{"formula": "Hf3TaC4", "sg": "R-3m", "xc": "r²SCAN, from the Fermi surface", "average plasma frequency ω_p [eV]": 4.90}
{"formula": "Hf3NiGe3", "sg": "C2/m", "xc": "DFT-r2SCAN", "ρ_ph(300 K) along the best-conducting direction (r2SCAN) [micro-ohm cm]": 61.90}
{"formula": "BaCaPH", "sg": "R3m", "case": "(0001) surface plane", "xc": "r²SCAN+rVV10", "remark": "may be polar", "specific surface energy [J/m2]": 0.4}
{"formula": "Lu6MoO12", "sg": "R-3", "case": "temperature: 300", "xc": "Boltzmann equation in PET-MAD, on a structure that the potential relaxed and DFT didn't", "off-diagonal share of the lattice thermal conductivity at 300 K in an MLIP-based BTE calculation [%]": 16.91, "four-phonon scattering fraction for heat-carrying phonons at 300 K (BTE, MLIP) [%]": 10.3, "mean free path above which phonons carry half of the heat at 300 K (Boltzmann transport, machine-learned potential) [nm]": 20.3, "lattice thermal conductivity along the a axis at 300 K from the Boltzmann transport equation with a machine learning interatomic potential [W/m-K]": 2.55, "phononic thermal conductivity κ_ph parallel to the crystallographic b axis at 300 K from the BTE with a machine learning potential (MLP) [W/m-K]": 2.55, "κ_L along c at 300 K (MLIP-BTE) [W/m-K]": 3.88}
{"formula": "hafnium germanate (HfGeO4)", "sg": "I41/a", "xc": "DFT-r2SCAN", "calculated density [g/cm^3]": 8.44, "energy above the convex hull of competing phases [meV/atom]": -18, "cohesive energy E_c [eV/atom]": 6.43}
{"formula": "MgSe2", "sg": "Pnnm", "case": "temperature: 300", "xc": "Boltzmann equation in r²SCAN+rVV10", "mean κ_lat at T = 300 K obtained by solving the phonon Boltzmann equation with r2SCAN force constants [W/m-K]": 6.57, "vdW-corrected r2SCAN phonon thermal conductivity κ_ph in the direction of poorest heat conduction at 300 K [W/m-K]": 4.92, "r2SCAN+rVV10 anisotropy ratio (max/min) of the lattice thermal conductivity at 300 K": 1.8, "mean relative phonon linewidth at 300 K (dispersion-corrected r2SCAN) [%]": 1.6, "relative coherence contribution to the lattice thermal conductivity at 300 K (BTE, r2SCAN) [%]": 1.59}
{"formula": "Cs3CuO3", "sg": "P21/c", "xc": "r²SCAN+U", "volume per atom [A^3/atom]": 23}
{"formula": "Sc2Tc3Ru", "sg": "P63/mmc", "xc": "DFT-r2SCAN", "calculated density [g/cm^3]": 8.09, "energy above the convex hull of competing phases [meV/atom]": -6, "cohesive energy E_c [eV/atom]": 5.89, "DOS at the Fermi level [per eV per atom]": 1.03}